SnSi$_{9}$ in Imm2 | AM05 | calculated band gap: 0.16 eV
alpha-Ga2O3 in R-3c | r2SCAN+D3(BJ)-ATM | calculated band gap: 3.61 eV [observed: band gap = 5.1 eV (α, corundum)]
VPt2Al in Fm-3m | DFT-r2SCAN | calculated band gap: 0.00 eV
η-AuSn$_{4}$ in Ccce, +1.6% uniaxial strain along [100] | DFT-r2SCAN | calculated band gap: 0.00 eV
HfTiSi in I4/mmm | mBEEF | calculated band gap: 0.00 eV
MgY2ScO in P4/mmm | DFT-HSE06 | calculated band gap: 0.00 eV
SiWO$_{5}$ in C2/c | B1WC | calculated band gap: 3.85 eV
CaLa$_{2}$VO$_{6}$ in R-3 | PBEsol+SOC (remark: doubtful: the gap is so narrow that the bands may be crossed or inverted) | calculated band gap: 0.03 eV
ScAsO$_{4}$ (scandium orthoarsenate) in I4$_{1}$/a | r2SCANh | calculated band gap: 5.35 eV
Pt<sub>3</sub>SSe<sub>4</sub>Te in P3m1, +2% equibiaxial strain in (0001) | HSEsol | calculated band gap: 0.00 eV
Rb$_{2}$YScSe$_{4}$ in P2/m, +2.4% uniaxial strain along [001], other dimensions held | mTASK | calculated band gap: 3.04 eV
CsRbCdZrO$_{4}$ in I-4 | optB88-vdW | calculated band gap: 2.86 eV
AlB$_{2}$P$_{2}$As in Imm2, at 7.5 GPa | PBE0 | calculated band gap: 1.53 eV
InGaSTe2 in Cc, -1.5% biaxial strain in the (001) plane, other dimensions held | evGW@r2SCAN | calculated band gap: 2.53 eV
In$_{2}$Al$_{2}$N$_{3}$Sb in Pm | DFT-PBEsol | calculated band gap: 0.00 eV
Sr$_{4}$TiSnO$_{8}$ in C2/m | DFT-PBEsol | calculated band gap: 3.33 eV
fergusonite lutetium orthoniobate in C2/c | SCAN+rVV10 | calculated band gap: 4.04 eV
CaLu2SbN in P4/mmm | r2SCAN+SOC | calculated band gap: 0.00 eV
K$_{2}$AcLaTe$_{4}$ in P2/m | DD-r2SCANH | calculated band gap: 2.96 eV
InGa$_{2}$BAs$_{3}$P in Cm | HISS | calculated band gap: 1.08 eV
CaAl2C2 in P-3m1, -3.6% biaxial strain in the (0001) plane | DFT-PBEsol | calculated band gap: 0.70 eV
Ti$_{3}$W$_{3}$Si$_{4}$ in Amm2 | DFT-HSE06 | calculated band gap: 0.00 eV
TaTi3CN in Cm | HSEsol+SOC | calculated band gap: 0.00 eV
Ti$_{3}$Cu$_{2}$ in I4/mmm, at 4 GPa | HSE03 | calculated band gap: 0.00 eV
Al3Ni2 in Immm | optB88-vdW | calculated band gap: 0.00 eV
Sr$_{2}$LaAgF$_{8}$ in I4/mmm | DD-RSH-CAM | calculated band gap: 9.20 eV
CdInAsS in R3m | DFT-r2SCAN | calculated band gap: 0.52 eV
RuLiO$_{3}$ in Pmmm | BEEF-vdW | calculated band gap: 0.00 eV
AlMoPt$_{6}$ in P4/mmm | TPSS | calculated band gap: 0.00 eV
InGa$_{2}$P$_{2}$Sb in Cm | SCAN+rVV10 | calculated band gap: 0.65 eV
YBi$_{3}$Se$_{4}$F$_{4}$ in P3m1 | HSE06+D3(BJ) | calculated band gap: 2.45 eV
PtK2Cl4 in P4/mmm, No. 123 | DFT-r2SCAN | calculated band gap: 2.08 eV